compound, symmetry, system, method, remark, result, measured
B2 AuY, -, "neutral antisite Au on the Y sublattice (Au(Y)), 32-atom supercell", DFT-PBEsol, -, electronic DOS in a window of about ±0.4 eV centered on the Fermi energy 0.646 states/eV per atom, -
NiAs-type titanium arsenide, -, "Fe replacing Ti (Fe(Ti)), (0001)-oriented, in-plane biaxial strain of -0.8%, 1 of 18 sites doped", DFT-r2SCAN, -, electronic DOS in a window of about ±0.4 eV centered on the Fermi energy 0.690 states/eV per atom; spin polarization near E_F -4.37 %; total magnetic moment per cell 3.378 Bohr magnetons; maximum local spin moment 2.801 Bohr magnetons, -
IrSi2Ti, P2_1/m, "(010)-oriented surface, 4.0 Å thick", DFT-r2SCAN, doubtful: it includes the strain energy of another functional's geometry, surface energy per unit area 1.5 J/m^2, -
AsClGa2, Pmn2_1, -, HSE06@PBE, -, calculated band gap 1.5 eV, -
CGe2Si5Sn2, Imm2, -, PET-MAD-S 1.6 (machine-learned potential), -, E_f 0.3 eV atom⁻¹, -
CCsN, Amm2, "(010)-oriented surface, 14.4 Å thick", MACE-MPA-0 (machine-learned potential), -, surface energy per unit area 0.2 J/m^2, -
AgZn3, P-6m2, "(11-20)-oriented surface, 7.2 Å thick", DFT-PBE, -, average nearest-neighbor distance ⟨d_NN⟩ 2.639 Å; film thickness (nucleus to nucleus) 5.829 Å; shortest nearest-neighbor distance 2.558 Å, -
N8Sc7Y, P2/m, "O replacing N (O(N)) (site 2 of 4), 1/16 substitution", DFT-PBEsol, -, substitutional energy -3.2 eV, -
AsSb3Zr5, P6_3/mcm, -, DFT (LDA), -, E_f -0.9 eV atom⁻¹, -
MoO6Re, P4mm, "Ta replacing Mo (Ta(Mo)), 1/4 substitution", RPBE, -, electronic DOS in a window of about ±0.4 eV centered on the Fermi energy 0.153 states/eV per atom, -
AlGa3O6, Cm, -, GFN1-xTB (tight binding), -, volume per atom 11 Å³ per atom, -
AgH4NaPt, I-4m2, -, MACE-MPA-0 (machine-learned potential), -, volume per atom 12 Å³ per atom, -
Ga2In6S5Se3, -, two-dimensional structure, r2SCAN+D4, doubtful: it includes the strain energy of another functional's geometry, enthalpy of mixing from the two-dimensional end members In3GaSe4 and In3GaS4 of the same structure type -2.506 meV per atom, -
Al2BiLa3O12Sc2, P-4, -, SevenNet-0 (machine-learned potential), -, volume per atom 12 Å³ per atom, -
C3Ge2Si4Sn, R3m, "(11-20)-oriented surface, 3.5 Å thick", WC, -, calculated E_g (direct) 0.656 eV, -
Al5P3N2, R3m, -, DFT-PBE, -, volume per atom 16 Å³ per atom, -
Al4As5Ga, I-4, "(100)-oriented surface, 4.5 Å thick", DFT-PBE, doubtful: the gap is so narrow that the bands may be crossed or inverted, calculated E_g (direct) 0.358 eV, -
MgAlInTiN4, P3m1, -, HSEsol, -, calculated largest energy gap near the Fermi level 1.208 eV; calculated HOMO-LUMO energy gap ΔE_HL 1.208 eV, -
GeN8Si2Zr3, Pm, -, DFT-PBE, -, average distance d_avg from Zr to the 4 nearest atoms 2.057 Å, -
iron(III) tantalate, P2_1/c, "(001)-oriented surface, 10.2 Å thick", DFT-r2SCAN, not the ground state, average nearest-neighbor distance ⟨d_NN⟩ 1.916 Å; film thickness (nucleus to nucleus) 9.273 Å; shortest nearest-neighbor distance 1.860 Å, -
AlAu2Mg, P6_3/mmc, -, DFT-PBE, -, electronic DOS in a window of about ±0.2 eV centered on the Fermi energy 0.219 states/eV per atom, -
Al4AsP3, P-43m, -, DFT-PBE, -, largest normal-mode wavenumber at the simulation cell's Brillouin-zone center 422.1 cm^-1; excess enthalpy over a mechanical mixture of F-43m AlP and F-43m AlAs 6.295 meV per atom, -
pyrite-type copper diselenide, -, "S replacing Se (S(Se)), 12.5% S substitution", DFT-PBE, -, electronic DOS in a window of about ±0.4 eV centered on the Fermi energy 0.579 states/eV per atom, -
Si3CGe2, P3m1, "(11-20) surface, 5.4 Å film", DFT (LDA), -, WF 5.0 eV, -
W3MoS8, P-6m2, "Ta substituting for W (site 1 of 2), 16.7% Ta", DFT-r2SCAN, doubtful, total magnetic moment per cell 0.179 Bohr magnetons; maximum local spin moment 0.079 Bohr magnetons, -
NiPd, R-3m, "(10-11)-oriented surface, 4.6 Å thick", DFT-PBE, -, average nearest-neighbor distance ⟨d_NN⟩ 2.489 Å; film thickness (nucleus to nucleus) 3.772 Å; shortest nearest-neighbor distance 2.415 Å, -
defect stannite zinc thiogallate, -, "(101)-oriented surface, 18.6 Å thick", MACE-MPA-0 (machine-learned potential), -, surface energy per unit area 0.4 J/m^2, -
La2PbS4, I-42d, -, HSE06@PBE, -, calculated largest energy gap near the Fermi level 3.579 eV; calculated HOMO-LUMO energy gap ΔE_HL 3.579 eV, -
Pb2SSe, P4/nmm, "(100)-oriented surface, 8.6 Å thick", DFT-PBEsol, -, electron affinity (EA) 3.5 eV, -
AlInN2, P4/mmm, -, DFT-PBE, -, volume per atom 11 Å³ per atom, -
B1 potassium chloride, -, "(110)-oriented surface, 11.3 Å thick", DFT-PBE, -, surface energy per unit area 0.3 J/m^2, KCl (Fm-3m): surface energy 0.11 J/m² (298 K)
K2HgO2, I4/mmm, "(100) surface, 5.8 Å film", HSE06@PBE, -, calculated band gap 1.9 eV, -